Within PBEsol, quasi-harmonic to first order, orthorhombic Th2Pd3Ge4 in Amm2, orthorhombic is found to have a PBEsol mean coefficient of linear thermal expansion (CLTE) between 300 and 1000 K of 11.9 10⁻⁶/K, an α_L (directional mean, 300 K, PBEsol) of 11.5 10⁻⁶/K, a mode-averaged Grüneisen parameter at 300 K calculated with the PBEsol functional of 2.19 and a (∂P/∂T)_V at 300 K from PBEsol of 4.58 MPa/K.

Within PBEsol, quasi-harmonic to first order, hexagonal Pr2PbN in P6_3/mmc, hexagonal is found to have a PBEsol mean coefficient of linear thermal expansion (CLTE) between 300 and 1000 K of 10.5 10⁻⁶/K, an α_L (directional mean, 300 K, PBEsol) of 10.0 10⁻⁶/K and a mode-averaged Grüneisen parameter at 300 K calculated with the PBEsol functional of 1.47.